DFT results

an interstitial O defect in the near-interface region of a SiO₂/4H-SiC(112̄0) stack (7.4 Å into the 4H-SiC from interface 2, bonded to 1 C + 2 Si at charge +2, bonded to 4 Si at charge -2) was studied in HSE (remark: one site in one model; a metastable level; its depth differs with its charge; this method missed its lab check; includes rebonding), where its mass-weighted distortion ΔQ (-1/-2) equals 12.8 amu^½ Å. Within DD-r2SCAN, an O antisite on the N site in sinoite (Si₂N₂O) (net spin 0 μB at charge -1 and 1 μB at charge -2, in a metastable form at charge -2) (remark: one charge is never the lowest (negative U)) is found to have a total mass-weighted distortion ΔQ (-1/-2) of 3.64 amu^½ Å and a ΔR_max between charge states -1 and -2 of 0.41 Å.